Simulation summary

r2SCAN+D3(BJ) predicts that beta-bismuth(I) iodide in C2/m has a min. optical phonon freq. at Γ (imag. as negative) of 21.22 cm⁻¹.

PBE gives dicesium oxide (Cs2O) in R-3m (ε_[1-100] = -3%, uniaxial) a min. optical phonon freq. at Γ (imag. as negative) of 46.09 cm⁻¹.

PBEsol+D3(BJ) gives SnZnO2 (tin zinc oxide) in P21/m a min. optical phonon freq. at Γ (imag. as negative) of 64.29 cm⁻¹.

LDA predicts that VIrSi (vanadium iridium silicide) in F-43m has a min. optical phonon freq. at Γ (imag. as negative) of 260.7 cm⁻¹.

PET-OMAD-S (machine-learned potential) predicts that HfTiN2 in P4/mmm has a min. optical phonon freq. at Γ (imag. as negative) of 206.6 cm⁻¹.

LDA gives ordered W0.25Mo0.75Te2 in Pmm2 a min. optical phonon freq. at Γ (imag. as negative) of 29.94 cm⁻¹.

PBE predicts that Sr2SiCO6 in R32 (biaxially strained by +3% in the (0001) plane, cell otherwise fixed) has a min. optical phonon freq. at Γ (imag. as negative) of 100.6 cm⁻¹.

MACE-MPA-0 (machine-learned potential) gives Mg2HfSnO6 (magnesium hafnium tin oxide) in P4/mmm a min. optical phonon freq. at Γ (imag. as negative) of -215.2 cm⁻¹.

SevenNet-l3i5 (machine-learned potential) predicts that RbTeSeO6 in Imma has a min. optical phonon freq. at Γ (imag. as negative) of 58.22 cm⁻¹.

SevenNet-0 (machine-learned potential) predicts that NbZrTiO6 (niobium zirconium titanium oxide) in P3m1 has a min. optical phonon freq. at Γ (imag. as negative) of 94.16 cm⁻¹.

PET-OMat-S (machine-learned potential) gives TiRuNiGa in P4mm a min. optical phonon freq. at Γ (imag. as negative) of 150.7 cm⁻¹.

PBEsol gives YSc4N5 (yttrium scandium nitride) in I4/m a min. optical phonon freq. at Γ (imag. as negative) of 204.2 cm⁻¹.

r2SCAN predicts that GaBN2 in R3m (pressure: 20 GPa) has a min. optical phonon freq. at Γ (imag. as negative) of 266.8 cm⁻¹.

PBEsol gives a sheet of MgBr2 a min. optical phonon freq. at Γ (imag. as negative) of 91.42 cm⁻¹.

r2SCAN gives hcp Fe in P63/mmc (+2.25% biaxial strain in the (10-10) plane) (remark: doubtful) a min. optical phonon freq. at Γ (imag. as negative) of 224.0 cm⁻¹.

LDA predicts that SiH in P-3m1 (biaxial ε∥ = -3%, (0001) plane) has a min. optical phonon freq. at Γ (imag. as negative) of 404.0 cm⁻¹.

PBE+D3(BJ) predicts that Cd2AsI in R3m has a min. optical phonon freq. at Γ (imag. as negative) of 28.56 cm⁻¹.

PBEsol predicts that barium boride (BaB6) in Pm-3m has a min. optical phonon freq. at Γ (imag. as negative) of 186.1 cm⁻¹.

MACE-MPA-0 (machine-learned potential) predicts that aluminium antimonide (AlSb) in P4/mmm has a min. optical phonon freq. at Γ (imag. as negative) of 66.92 cm⁻¹.

PBEsol predicts that CuAu-I ordered In0.5Ga0.5As in P-4m2 (uniaxial [110] strain of +3%, laterally clamped) has a min. optical phonon freq. at Γ (imag. as negative) of 60.10 cm⁻¹.

PET-OMat-S (machine-learned potential) predicts that WMoO6 in P6/mmm has a min. optical phonon freq. at Γ (imag. as negative) of -295.0 cm⁻¹.

PBEsol gives cubic PbZrO3 in Pm-3m (at 8 GPa) a min. optical phonon freq. at Γ (imag. as negative) of -141.0 cm⁻¹.

LDA predicts that Si2GeSn in P-4m2 (-2% biaxial strain in the (001) plane) has a min. optical phonon freq. at Γ (imag. as negative) of 69.25 cm⁻¹.

SevenNet-l3i5 (machine-learned potential) gives ordered TiSi0.75Ge0.25 in P2/m (remark: doubtful) a min. optical phonon freq. at Γ (imag. as negative) of 65.53 cm⁻¹.

r2SCAN gives dhcp aluminium (pressure: 1.5 GPa) a min. optical phonon freq. at Γ (imag. as negative) of 102.4 cm⁻¹.

PBEsol predicts that the Ni-Zn-Ga compound NiZnGa2 in P-3m1 has a min. optical phonon freq. at Γ (imag. as negative) of 116.2 cm⁻¹.

PBE gives hcp rhenium (remark: doubtful) a min. optical phonon freq. at Γ (imag. as negative) of 70.34 cm⁻¹.

vdW-DF predicts that LaAgLi in P-6m2 has a min. optical phonon freq. at Γ (imag. as negative) of 89.85 cm⁻¹.

EAM (force field) predicts that the Mg-Co compound Mg2Co in P6222 (remark: doubtful: it relaxed to a cell whose proportions differ from the given one's by over 8%) has a min. optical phonon freq. at Γ (imag. as negative) of 34.31 cm⁻¹.

PBE predicts that ordered Ta0.5Nb0.5P in P-6m2 has a min. optical phonon freq. at Γ (imag. as negative) of 182.6 cm⁻¹.

PBE+D3(BJ) predicts that Ga4PN3 in P-43m (at 15 GPa) has a min. optical phonon freq. at Γ (imag. as negative) of 176.3 cm⁻¹.

PET-OMat-S+D3(BJ) (machine-learned potential) predicts that bismuth oxyselenide (Bi2O2Se) in I4/mmm (ε_[001] = -0.8%, uniaxial) has a min. optical phonon freq. at Γ (imag. as negative) of 59.72 cm⁻¹.